Simulation summary

Q: What does r²SCAN give for H2 Se3 Ti3 in P-62m?
A: The shear modulus is 79 GPa and the Young's modulus is 193 GPa.

Task: estimate the r2SCAN+U result for Ba1 Fe8 In4 O24 V2 in P-3m1.
Answer: shear modulus 57 GPa and Young's modulus 154 GPa

Task: estimate the r²SCAN result for half-Heusler MnCoSb.
Answer: shear modulus 61 GPa and Young's modulus 153 GPa

Q: What does r²SCAN give for Pd5 V1 in P4/nmm?
A: The shear modulus is 72 GPa and the Young's modulus is 192 GPa.

Q: What does r²SCAN give for LaTiRuO6 in P312?
A: The shear modulus is 53 GPa and the Young's modulus is 143 GPa.

Task: estimate the r²SCAN result for Na2SnRuO6 in P21/c.
Answer: shear modulus 82 GPa and Young's modulus 205 GPa

Task: estimate the r2SCAN+U result for O8 Si1 Ti3 in Pnn2.
Answer: shear modulus 108 GPa and Young's modulus 281 GPa

Task: estimate the GGA-PBEsol result for C1 Mn3 V3 in Fd-3m.
Answer: shear modulus 125 GPa and Young's modulus 323 GPa

Task: estimate the r²SCAN result for Cu2ThO4 in I41/a.
Answer: shear modulus 61 GPa and Young's modulus 163 GPa

Task: estimate the r²SCAN result for Ba3Al2Ir2O12 in Pn-3m.
Answer: shear modulus 95 GPa and Young's modulus 240 GPa

Task: estimate the r²SCAN result for Li1 Ni2 Pd9 Te2 in P4/mmm.
Answer: shear modulus 47 GPa and Young's modulus 127 GPa

Q: What does r²SCAN give for Co9 H5 in I4/mmm?
A: The shear modulus is 116 GPa and the Young's modulus is 297 GPa.

Task: estimate the r²SCAN result for Nb7 O17 in C2/c.
Answer: shear modulus 63 GPa and Young's modulus 164 GPa

Q: What does r2SCAN+rVV10 give for TeSe2 in C2?
A: The shear modulus is 13 GPa and the Young's modulus is 34 GPa.

Q: What does r²SCAN give for B44 C3 in P1?
A: The shear modulus is 189 GPa and the Young's modulus is 442 GPa.

Q: What does r2SCAN+rVV10 give for CuMnCrO4 in Imma?
A: The shear modulus is 66 GPa and the Young's modulus is 177 GPa.

Task: estimate the r²SCAN result for Ruddlesden–Popper Sr3Ti2O7 in I4/mmm.
Answer: shear modulus 93 GPa and Young's modulus 232 GPa

Experiment gives Al2SiO5 (Pnma) a shear modulus of 95.1 GPa (sillimanite, single crystal, Voigt average from single-crystal constants, Brillouin scattering) and a Young's modulus of 235.9 GPa (sillimanite).
Q: What does r²SCAN give for sillimanite (Al2SiO5)?
A: The shear modulus is 94 GPa and the Young's modulus is 239 GPa.

Task: estimate the r²SCAN result for lithium orthoniobate in C2/m.
Answer: shear modulus 38 GPa and Young's modulus 99 GPa

Task: estimate the r²SCAN result for In5 Ni1 V2 in P4/mbm.
Answer: shear modulus 52 GPa and Young's modulus 131 GPa

Task: estimate the r2SCAN+U result for Fe5 O8 in P43212.
Answer: shear modulus 56 GPa and Young's modulus 149 GPa

Task: estimate the r²SCAN result for Co1 Mn3 Sc1 Zr1 in Cmc21.
Answer: shear modulus 62 GPa and Young's modulus 151 GPa

In the lab, As2Se3 (amorphous) shows a shear modulus of 7 GPa. In the lab, As2Se3 (amorphous, glass) shows a Young's modulus of 18.3 GPa.
Q: What does r2SCAN+D4 give for arsenic triselenide in R-3m?
A: The shear modulus is 24 GPa and the Young's modulus is 60 GPa.

Q: What does r2SCAN+U give for CoFe3In3O10 in R3m?
A: The shear modulus is 66 GPa and the Young's modulus is 177 GPa.